Calculated properties

Compound, Symmetry, Case, Theory, Remark, Result, lab value
Zr3Ge2SiN8, Pm, -, PBEsol, -, theoretical minimum direct band gap 1.991 eV, -
Ca₂Hg₃Ge, No. 166, -, PBE, -, lattice parameter along the a axis 5.898 Å; c lattice constant 15.14 Å; density ρ 8.241 g cm⁻³; nearest-neighbor distance averaged over all atoms 3.135 Å, -
CoSbS (cobalt antimony sulfide), No. 198, (001) in-plane biaxial strain of -2.4%, PBEsol, without LO-TO splitting, top zone-centre optical mode 372 cm⁻¹, -
Zn₇S₄Se₃, No. 160, (0001) in-plane biaxial strain of -0.8%, Stillinger-Weber (force field), -, volume per atom 20.9 Å^3/atom, -
ordered Ga₀.₅Al₀.₅N, No. 156, -, PBE, -, conduction-band effective mass 0.25 mₑ, -
RbSbF₆ (rubidium hexafluoroantimonate), No. 148, -, HSE06@PBE, -, theoretical minimum direct band gap 7.775 eV, -
Mn₅SiP₃, No. 15, -, PBE, -, formation energy -0.24 eV/atom, -
GeBiSbTe4, R3m, -, HSE06, "doubtful: the step to a band edge, which was taken from another method's bands, may not hold here", theoretical energy gap 0.36 eV, "GeBiSbTe4 (trigonal, R-3m): band gap = 0.2 eV"